DFT results

Within LC-ωPBE-D3(BJ)/SMD//B3LYP-D4, the aqueous cleavage of the Si-O bond of Si(OH)2-O in the ring Si(OH)2O(SiH2O) (a cluster model of strained SiO2) by HF with H3O⁺ (associative mechanism, 3 additional explicit waters, preformed etchant complex at 1 mol/L) (remark: this method missed its lab check) is found to have a Gibbs free energy barrier at 25 °C (largest rise from the reactants or any preceding minimum) of 38.6 kJ mol⁻¹ and a log10 of the per-bond transition state theory rate in s⁻¹ at 25 °C with 1 M preformed etchant complex of 6.0. the reaction CdI2(cr) = CdI2(g) (layered structure, space group P-3m1, 1 formula unit per primitive cell) was studied in rev-vdW-DF2 (remark: this method missed its lab check on differences between like compounds; this functional's sublimation energies depend on the pseudopotentials), where its static sublimation energy without vibrational contributions equals 137.5 kJ mol⁻¹ and its ΔH_subl at T = 298 K equals 133.9 kJ mol⁻¹. SiI3N(C(CH3)(NCH3))(CH3)* → Me-amd* + SiI3* on the Si-terminated CoSi2(111) surface (Me-amd: N,N'-dimethylacetamidinate) was studied in harmonic transition-state theory on optB88-vdW//rev-vdW-DF2 (remark: the same calculation in rev-vdW-DF2 missed its lab check on barriers; only an estimate, as no saddle converged), where its log10 of the backward rate constant in site⁻¹ s⁻¹ at 300 °C and unit coverages equals -5.3 and its common logarithm of the reaction probability per molecule striking the surface from the gas at 300 °C equals -5.5. The initial uptake of AlCl3 with no inhibitor on Cu(111) (clean) vs. a-SiO2 (4.1 OH nm⁻²) (precursor partial pressure 10 Pa) was studied in transition-state theory on r2SCAN+rVV10 (no better than guessing on published processes) (remark: this method missed its lab check on sticking probabilities; first steps on ideal surfaces, not a film's selectivity; one patch of a glass that a learned potential made; the limits are for a further step that takes 1 s or no time; the reference surface relaxed to a lower form; the slab has a lower form; this approach missed its lab check on selectivity; uptake on Cu(111) may be too high; uptake on SiO2 may be too high), where its lower bound on the base-10 logarithm of the uptake rate on Cu(111) relative to SiO2 at 250 °C equals -1.7, its lower bound on the base-10 logarithm of the uptake rate on Cu(111) relative to SiO2 at 350 °C equals -3.9, its maximum log10 ratio of uptake rates, Cu(111) over SiO2, at 250 °C (upper bound) equals 0.0 and its maximum log10 ratio of uptake rates, Cu(111) over SiO2, at 350 °C (upper bound) equals 0.0. LaAuBi2 (P4/nmm) (r2SCAN structure) was studied in LAK + Boltzmann transport with a constant mean free path (remark: the same calculation in r2SCAN missed its lab check; without dispersion, so weakly bound layers or chains may lie too far apart; may not be converged; so anisotropic that a polycrystal's value can lie far from the mean), where its ordinary low-field Hall coefficient R_H for B ∥ a at 295 K (negative for electrons) equals -1.37 ×10⁻¹⁰ m³/C, its ordinary Hall coefficient R_0 in the low-field limit (T = 295 K, H ∥ c, negative for electrons) equals -0.568 ×10⁻¹⁰ m³/C and its direction-averaged ordinary low-field Hall coefficient R_H at 295 K (negative for electrons) equals -1.10 ×10⁻¹⁰ m³/C. the gas-phase insertion reaction of SiF2 with Al(CH3)2Cl giving Al(SiF2CH3)(CH3)Cl was studied in PBE0-D3(BJ)//ωB97X-D3(BJ), where its heat of reaction ΔH at 298 K equals -145.9 kJ mol⁻¹. a free-standing (111) film of 5 cation layers cut from polar orthorhombic (Pca21) ZrO2 (polar axis c, bare) was studied in r2SCAN+rVV10 (remark: not checked against measurements; the k-mesh can miss a band edge), where its ionisation energy of the positively polarised face equals 5.73 eV, its IP (P⁻ surface) equals 7.17 eV, its P+ surface electron affinity equals 2.84 eV, its EA of the negatively polarized surface equals 4.28 eV and its theoretical E_g (counting any surface states) equals 2.89 eV. tetragonal (P42/nmc) Hf0.25Zr0.75O2 with Y on 12.5% of the cation sites and compensating vacancies on 3.12% of the O sites (stress-free, one quasi-random Zr21Hf7Y4O62 cell) was studied in HSE06 (remark: not checked against measurements; the tetragonal cell is distorted, and is tetragonal only on average), where its tr(ε_∞)/3 equals 4.52. Within transition-state theory with Eckart tunneling on ωB97M-V//ωB97X-D3(BJ), the silyl-transfer reaction Rh(CH2CHCH2)(CO)2 + Si2H6 → Rh(SiH3)(CO)2 + SiH3CH2CHCH2 in the gas phase (remark: not checked against measurements) is found to have a log10 of the high-pressure-limit rate constant (cm³ molecule⁻¹ s⁻¹) at 100 °C of -19.4, a log10 of the high-pressure-limit rate constant (cm³ molecule⁻¹ s⁻¹) at 200 °C of -18.5, a log10 of the high-pressure-limit rate constant (cm³ molecule⁻¹ s⁻¹) at 300 °C of -17.8 and a log10 of the high-pressure-limit rate constant (cm³ molecule⁻¹ s⁻¹) at 400 °C of -17.4. (cyclopentadienyl)tris(dimethylamido)hafnium adsorbed on clean ruthenium (0001) surface (slab cell with a surface area of 1.01 nm²) was studied in transition-state theory on rev-vdW-DF2//r2SCAN+rVV10 (remark: this method missed its lab check on desorption; crowded by its periodic images), where its Arrhenius E_a for molecular desorption at 250 °C equals 2.73 eV, its log10 of the molecular desorption rate constant in s⁻¹ at 150 °C equals -8.7, its log10 of the molecular desorption rate constant in s⁻¹ at 250 °C equals -2.4, its log10 of the molecular desorption rate constant in s⁻¹ at 350 °C equals 1.8 and its log10 of the molecular desorption rate constant in s⁻¹ at 450 °C equals 4.8. Within r2SCAN+SOC + Boltzmann transport with a constant mean free path, PuNi3-type YIr3 (after r2SCAN structural relaxation) (remark: the same calculation in r2SCAN missed its lab check) is found to have an ordinary low-field Hall coefficient R_H for B ∥ a at 295 K (negative for electrons) of 1.47 ×10⁻¹⁰ m³/C, an ordinary Hall coefficient R_0 in the low-field limit (T = 295 K, H ∥ c, negative for electrons) of 2.42 ×10⁻¹⁰ m³/C and a direction-averaged ordinary low-field Hall coefficient R_H at 295 K (negative for electrons) of 1.79 ×10⁻¹⁰ m³/C. A C atom (in C12H33HfN4; bonded to 2 H, N and C; C-N 1.46 Å, C-C 1.53 Å; one of 3 alike) of reacted Hf(NEtMe)4 (turned into C12H33HfN4 (with H from the slab, on O)) on amorphous SiO2 with 4.1 OH per nm² (coverage 0.69 per nm²) was studied in HSE06 ΔSCF on r2SCAN+rVV10 geometries (remark: its lab check passed, but had no case like this; one small patch, and a learned potential made the glass; the surface is metastable, as it has a lower form; other products may be lower), where its C 1s binding energy (referenced to the vacuum level of the adsorbate-free surface, calibrated to one measured line) equals 290.22 eV. Within ωB97M(2)//PBE0-D3(BJ), the gas-phase reaction TaCl4(NiPr2) → TaCl4(NHiPr) + propene (remark: not checked against measurements) is found to have a ΔH‡ (298 K), one step of 192.0 kJ mol⁻¹. Within HSE06, an O atom (bonded to 2 Hf at 1.91 to 1.99 Å with an angle of 158°; 2.6 Å from the defect's centre; 0.6 Å into the monoclinic HfO2 from the interface) at an O vacancy with added 2 H (charge -2; 1.2 Å into the monoclinic HfO2 from the interface) in a stack of monoclinic HfO2(001) film on an amorphous SiO2 substrate (remark: one small model of the interface) is found to have a ground-state intrinsic atomic orbital charge q_IAO of O of -0.70 e. V_O in TiN(001)/m-HfO2(010)/TiN(001) with 3.7 additional O/nm² (in monoclinic HfO2, 10.0 Å from the outermost electrode layer at interface 1, site with 3 Hf nearest neighbours, areal density 9.4×10¹³ cm⁻²) was studied in LAK (remark: one site in one model; another charge is nearly as low), where its charge state adopted at the electrode's Fermi energy equals 1 e and its number of electrons the electrode gains from the defect, from Bader analysis equals 0.58. Within r2SCAN ΔSCF, Sb on Ga's site in InGaZnO4 (P2/m) (Ga and Zn ordered in rows, charge +2, atom: O with 1 Ga at 1.95 Å, 1 Sb at 2.05 Å and 2 Zn at 2.10 Å, 2.1 Å from the defect) (remark: such values missed their lab check) is found to have a ΔE_B(O 1s) relative to the same site in the perfect lattice of 1.75 eV, an O 1s core-level binding energy shift relative to the average over O sites in the perfect crystal of 1.83 eV, an initial-state component of the oxygen 1s XPS chemical shift, referenced to the same crystallographic site in the defect-free host of 1.91 eV and a final-state contribution to the O 1s core-level shift relative to the same site in the perfect crystal of -0.16 eV. nitrogen substituting for oxygen in amorphous indium gallium zinc oxide (In:Ga:Zn = 1:1:2) (substitution at O sites coordinated to 2 In and 2 Zn, mean of 3 sites) was studied in HSE06 (remark: a learned potential made the glass; not checked against measurements, and a related check on crystals missed), where its reaction energy E_r for occupying the vacant O site from ½N2 (charge state going from +2 to -1, electron chemical potential at the CBM, negative if downhill) equals -0.49 eV. CF3COOH(ads) on freestanding ML-MoS2 (molecular adsorption, coverage 0.72 nm⁻²) was studied in r2SCAN+rVV10 (remark: not checked against measurements), where its adsorption energy (negative if bound) equals -0.36 eV. Within r²SCAN, Re_{Hf} in monoclinic HfO2 (lowest-energy configuration for each charge state) (remark: not checked against measurements) is found to have a charge-state transition level (1+/0) referenced to the VBM of 2.39 eV, a shift per unit pressure of the (+1/0) defect level measured from the valence band edge, E_T − E_V of 35 meV/GPa and a rate of change with pressure of E_C − E_T for the (+1/0) level of -30 meV/GPa. Within r²SCAN, a Ga atom (bonded to 4 O at 1.82 to 1.89 Å) (the higher in coupling of 2 such) in amorphous InGaZnO_x (In/Ga/Zn molar ratio 2/2/1) (defect-free, melt-quenched sample 1) (remark: such values missed their lab check; a learned potential made the glass) is found to have a C_Q(⁷¹Ga) of 9.1 MHz and an asymmetry parameter η of the electric field gradient tensor of 0.88. Within PBE0-D3(BJ), the gas-phase reaction SnH → Sn + H (remark: spin-orbit coupling is treated only roughly) is found to have a bond dissociation enthalpy, ΔH_298 of 229.0 kJ mol⁻¹ and an entropy of reaction, ΔS_rxn (T = 298 K, P = 1 bar) of 70 J/(mol K). an isolated pair of neutral Sr and Pb atoms (lowest electronic state found, relative to the separate atoms) was studied in scalar-relativistic MP2 (remark: not checked against measurements; lacks spin-orbit coupling, which matters here), where its E_int at R = 1.8 Å equals 14.67 eV, its E_int at R = 2 Å equals 7.358 eV, its E_int at R = 2.2 Å equals 3.691 eV, its E_int at R = 2.4 Å equals 1.549 eV, its E_int at R = 2.6 Å equals 0.117 eV and its E_int at R = 2.8 Å equals -0.614 eV. gaseous AlCl3(py) (name: trichloro(pyridine)aluminium) was studied in ωB97M-V//ωB97X-D3(BJ), where its chlorine 3p content of the orbital vacated by vertical electron removal equals 100 % and its rms radius of the hole orbital for vertical ionization equals 2.3 Å. An In atom (bonded to 5 O and 1 H; to 6 O without the defect; 2.10 Å from the defect) at an O vacancy holding two H (charge 0; as two H on metals; the missing O was bonded to 2 In and 1 Ga; nearest metals In at 1.8 Å, Ga at 2.1 Å, In at 2.4 Å, Ga at 3.1 Å and Zn at 3.4 Å) in amorphous InGaZnO_x (In/Ga/Zn molar ratio 3/1/2) was studied in LAK on r2SCAN geometries (remark: such values missed their lab check, which had only other elements; a learned potential made the glass; includes a lasting rearrangement of the glass), where its quadrupole coupling constant C_Q of ¹¹⁵In equals -185 MHz. Within transition-state theory on r2SCAN+rVV10, the reaction O-H* + Ti(NMe2)4 → O-Ti(NMe2)3* + HNMe2 (Ti(NMe2)4 = tetrakis(dimethylamido)titanium) at a full inhibitor layer of aniline (bound by aniline + OH* → C6H6N* + H2O; 2.7 per nm²), less one molecule per cell, on a-TiO2 (4.1 OH/nm²) (cell footprint 1.46 nm², gas pressure set to 10 Pa) (remark: not checked against measurements; one patch of a glass that a learned potential made; with estimated vibrations) is found to have a log10(net TOF / s⁻¹) at 150 °C, without competing reactions of 3.9, a log10(net TOF / s⁻¹) at 250 °C, without competing reactions of 3.3 and a log10(net TOF / s⁻¹) at 350 °C, without competing reactions of 2.2. Within PBEsol on HSE06 geometries, interstitial C (charge +2; 3.9 Å into the amorphous SiO2 from the interface; nearest its centre are C at 0.0 Å, O at 1.2 Å and O at 1.4 Å) in a stack of 4H-SiC(11-20) with an overlayer of SiO2 (remark: atoms' shifts narrowly missed their lab check; one small model of the interface; includes a wider rearrangement of the stack; not converged with the cell's size) is found to have an initial-state O 1s BE shift due to the defect for the atom with the lower of 2 distinct values 3.0 Å from its center of 0.24 eV, a defect-induced O 1s core-level binding energy shift (initial-state approximation, single atom at 3.0 Å from the defect centre, higher-valued of 2 groups there) of 0.56 eV, a defect-induced initial-state ΔE_B(O 1s) for one atom at a distance of 3.1 Å from the defect center of 0.38 eV, a defect-induced initial-state ΔE_B(O 1s) for one atom at a distance of 3.6 Å from the defect center of 0.10 eV, a defect-induced initial-state ΔE_B(Si 2p) for one atom at a distance of 3.6 Å from the defect center of 0.16 eV and a defect-induced initial-state ΔE_B(Si 2p) for one atom at a distance of 3.7 Å from the defect center of 0.16 eV. Within rev-vdW-DF2 + harmonic transition-state theory, inward diffusion of H at the Al/Ir-terminated IrAl(110) surface (the most weakly bound atom of an adsorbed layer of 9.8 H atoms/nm² (5 per cell), with the others left on the surface, from its most stable site up to 2.15 Å deep to that 2.15 to 4.3 Å deep, no tunneling) (remark: not checked against measurements) is found to have a log₁₀[k(200 °C)/s⁻¹] of 5.1, a log₁₀[k(300 °C)/s⁻¹] of 6.5 and a log₁₀[k(400 °C)/s⁻¹] of 7.5. scandium-doped Hf0.5Zr0.5O2, monoclinic P21/c polymorph, 6.25% cation-site substitution, 1.56% of O sites vacant as compensation (in-plane lattice fixed to the polar phase's (111) plane at -1% biaxial strain, most stable orientation of this phase, one Hf15Zr15Sc2O63 special quasirandom structure) was studied in r2SCAN+rVV10 (remark: the monoclinic phase is strongly distorted), where its effective number of nearest neighbors of O equals 3.3 and its mean bond length around O equals 2.124 Å. Within ωB97M-V//ωB97X-D3(BJ), the gas-phase dissociation CH2CHO⁻ → CHCHO + H⁻ (parent molecule: vinoxy radical) (remark: not checked against measurements; a species has a lower, rearranged form) is found to have a reaction energy for dissociation at 0 K of 5.71 eV. Al on Ge's site in diamond-cubic Ge (Fd-3m) (in the growth that favours it most, with chemical potentials relative to the elements of 0 eV for Al and 0 eV for Ge) was studied in r2SCAN with HSE06 band edges + a hydrogenic model with r2SCAN's band mass (remark: an unsure finite-size correction; not checked against measurements), where its formation energy E_f of the defect with charge 0 for a Fermi level at the top of the valence band equals 0.31 eV. the second intermediate in the aqueous oxidation of the Si-Si bond of Si(GeH3)(SiH3)(OH)-SiH3 (a cluster model of SiGe) by peracetic acid (3 further explicit waters, etchant at 1 mol/L, multistep oxidation; at this point: adduct) was studied in ωB97M-V/SMD//B3LYP-D4, where its Si-Si Wiberg bond order (bond to the leaving group) equals 0.91, its IAO atomic charge at the Si centre equals 0.72 e and its net atomic charge of the leaving Si from IAO population analysis equals 0.35 e. Within LAK, K4Au7Ge2 (R-3m) (after r2SCAN structural relaxation) is found to have a Sharvin conductance per unit area through the (0001) plane of 0.227 ×10¹⁵ S/m², a Sharvin conductance per unit area through the (10-10) plane of 0.155 ×10¹⁵ S/m², a Sharvin conductance per unit area through the (11-20) plane of 0.153 ×10¹⁵ S/m² and a Sharvin conductance per unit area through the (10-11) plane of 0.159 ×10¹⁵ S/m².